[ωB97X-D3(BJ)] SiCl(CH₃)₃ + SiF₂ → CH₃Si(CH₃)₂SiClF₂ (insertion, gas phase): Hirshfeld charge on the less positive Si at the reaction site in the product = 0.30 e, Hirshfeld charge on the more positive Si at the reaction site in the product = 0.39 e